Compound, Case, Method, Remark, "Ea,app (from the gas-phase reactant) [eV]"
reaction Ni(iPr-dad)2* → Ni(iPr-dad)* + iPr-dad* on Al/Ni-terminated NiAl(110) precovered with 0.6 iPr-dad per nm², "1.64 nm² cell, iPr-dad: 1,4-diisopropyl-1,4-diazabutadiene", r²SCAN+rVV10//rev-vdW-DF2, "the same calculation in rev-vdW-DF2 missed its lab check on clean surfaces' barriers; the path may rise further; any barrier to entering the layer is left out; only an estimate, as no saddle converged", -0.48